Calculated properties

We ran HSE06@PBE on perovskite CsCdF₃ (+3.6% axial strain in the [001] direction) and found that its calculated smallest direct gap is 6.444 eV.
We ran PET-MAD-S 1.6 (machine-learned potential) on hexagonal potassium silver telluride (K<sub>5</sub>AgTe<sub>3</sub>) (P-62m) (under 0.5 GPa) and found that its volume is 41.7 Å³ per atom.
When La2LuAlO6 (Cm) is calculated with SevenNet-l3i5 (machine-learned potential), the energy of formation is -3.28 eV per atom.
We ran optB88-vdW on InTaSe4 (P-6m2) and found that its energy of formation is -0.42 eV per atom.
When trigonal C<sub>3</sub>GeSi<sub>3</sub>Sn (P3m1) (under 9 GPa) is calculated with DFT (LDA), the density of states within about 0.2 eV of the Fermi level is 0.174 states/eV per atom.
We ran MACE-MPA-0 (machine-learned potential) on trigonal lutetium scandium manganese oxide (LuScMn<sub>2</sub>O<sub>6</sub>) (P-3m1) and found that its volume is 12.2 Å³ per atom.
We ran r²SCAN+rVV10 on tetragonal cadmium tin selenide (CdSnSe<sub>2</sub>) (P4mm) (same cell size and shape as CdSnS<sub>2</sub>) and found that its mean distance to the nearest neighbour is 2.722 Å and its mean distance from the Se site to its 4 nearest neighbours is 2.764 Å.
When Ti2MoCN2 (P-3m1) is calculated with MACE-MPA-0 (machine-learned potential) (remark: without LO-TO splitting), the top optical phonon is 644 cm⁻¹.